Computed values

formula  symmetry  theory  result
Sc2AuZn16  R3m  DFT-r2SCAN  imaginary part of the interband dielectric function at 0.5 eV 134; imaginary part of the interband dielectric function at 0.75 eV 67; imaginary part of the interband dielectric function at 1 eV 39; imaginary part of the interband dielectric function at 1.25 eV 27; imaginary part of the interband dielectric function at 1.5 eV 23; imaginary part of the interband dielectric function at 2 eV 23
Ba₄EuPd₃O₁₂  C2/m  DFT-r2SCAN  per-atom electron population of the occupied Pd(4d) states 7.8; Pd 4d-band center vs. E_F (occupied states) -3.95 eV; per-atom electron population of the occupied O(2p) states 5.0; O 2p-band center vs. E_F (occupied states) -2.41 eV
Y₂RhCu₃Ge₄  P-4m2  DFT-r2SCAN  per-atom electron population of the occupied Ge(4s) states 1.4; Ge 4s-band center vs. E_F (occupied states) -9.10 eV; per-atom electron population of the occupied Ge(4p) states 3.1; Ge 4p-band center vs. E_F (occupied states) -3.60 eV
Pd₈Si₂As  C2/m  DFT-r2SCAN  avg. Bader charge (Pd) -0.26 e; avg. Bader charge (Si) 0.97 e; avg. Bader charge (As) 0.11 e
Sc₃Au₄Zn  P4/mmm  DFT-r2SCAN  (ρλ)_max (worst transport axis) 17.6 ×10⁻¹⁶ Ω m²
PdGeSbO₆  C2/c  DFT-r2SCAN  elastic stiffness constant C44 93.3 GPa; elastic stiffness constant C55 61.6 GPa; elastic stiffness constant C66 100 GPa; elastic stiffness constant C15 3.3 GPa; elastic stiffness constant C25 11.1 GPa; elastic stiffness constant C35 11.6 GPa
Ti₅NbC₅  C2/m  DFT-r2SCAN  per-atom electron population of the occupied Ti(3d) states 2.7; Ti 3d-band center vs. E_F (occupied states) -2.89 eV; per-atom electron population of the occupied Nb(4d) states 3.9; per-atom electron population of the occupied C(2p) states 3.3; C 2p-band center vs. E_F (occupied states) -3.58 eV
C₃₂H₃₂N₂  P-1  r2SCAN+rVV10  V/N 8.4 Å³/atom
KBa₂P₅O₁₅  Pc  DFT-r2SCAN  electron effective mass at 11° from c* 0.51 m₀; conduction-band effective mass along b 0.55 m₀; electron mass 11° off the a-axis 0.57 m₀
BiAuS₂  Cm  r2SCAN+rVV10  density of states effective mass for electrons 0.49 m₀; effective density of states in the conduction band at 300 K 8.6e+18 per cm³; energy of the next conduction band above the lowest one 0.91 eV; m_h* 0.61 m₀; hole DOS effective mass 2.2 m₀; effective density of states in the valence band at 300 K 8.2e+19 per cm³
C₄H₁₂B₁₀O₄  P-1  r2SCAN+rVV10  per-atom electron population of the occupied O(2p) states 4.7; oxygen 2p band centre (filled states only, valence band top at zero) -3.18 eV
Ba3CuPtO6  C2/c  r2SCAN+U  Cu–O nearest-neighbor distance 2.00 Å; Pt–O nearest-neighbor distance 2.04 Å; Ba–O nearest-neighbor distance 2.60 Å
Er2Au2Sn  P42/mnm  DFT-r2SCAN  formation energy per atom -0.94 eV/atom
Ag8AuF6  P-3  DFT-r2SCAN  total DOS at the Fermi energy calculated with SOC 0.11 per eV per atom
Ni(SO₄)₂  C2/m  r2SCAN+U+rVV10  calculated smallest direct gap 0.71 eV
Ba₄Si₂₃  Pm-3n  DFT-r2SCAN  V/N 20.6 Å³/atom